rhombohedral PbSb2Te4 in R-3m, freestanding sheet, 1L nanosheet | LDA | calculated E_g^dir 1.009 eV
CaSn3Se2S2 in P4/mmm | MACE-MPA-0+D3(BJ) (machine-learned potential) (remark: doubtful: the cell and its end members may not have kept one structure) | CaSn3Se4–CaSn3S4 mixing energy (Pm-3m endmembers as reference) 11.36 meV atom⁻¹
orthorhombic tungsten molybdenum rhenium sulfide (WMo2ReS8) in Pmm2, neutral Mo monovacancy (site 1 of 2), 24 atoms per supercell, pure elements as reference | PBE+D3(BJ) (remark: doubtful: the reference from which the result counts may be unsound) | defect formation enthalpy ΔH_f 6.34 eV
orthorhombic NiGe in Pnma, (100) surface, 8.1 Å film | PET-OMat-S (machine-learned potential) | surface energy 1.63 J m⁻²
zircon-type CaCrO4, (110)-oriented surface, film thickness 5.2 Å | GGA-PBE (remark: doubtful) | E_vac − E_CBM 4.88 eV
FeCoSi4 in R-3m | MACE-MPA-0 (machine-learned potential) | enthalpy of formation -0.39 eV atom⁻¹
TiPdNi2Si4 in Pm | LAK (remark: doubtful: it includes the strain energy of another functional's geometry) | enthalpy of formation -0.21 eV atom⁻¹
trigonal Cd5ZnS2Se4 in P3m1, neutral Se-on-S antisite defect (site 2 of 2), 36 atoms per supercell, pure elements as reference | r²SCAN | defect formation enthalpy ΔH_f 0.10 eV